{"formula": "scission of surface-bound IrO(CH2CHCH2) into surface-bound IrO and CH2CHCH2 on Ir(111)", "xc": "RPBE//rev-vdW-DF2", "remark": "this method puts whole depositions too far uphill", "reaction energy for separately adsorbed reactants and products [eV]": -0.60}